Simulation summary

1. ZrTaC2 (110) surface (#123), film thickness 4.6 Å: DFT-PBEsol density of states within about 0.2 eV of the Fermi energy 0.305 states/eV per atom
2. ordered Hf0.5Zr0.5SiO4 (#119), Al-on-Si substitution (site 2 of 2), sublattice concentration 1/6: PW91 computed width of the largest electronic gap close to E_F 4.711 eV, computed energy separation between the highest filled and lowest empty states 0.000 eV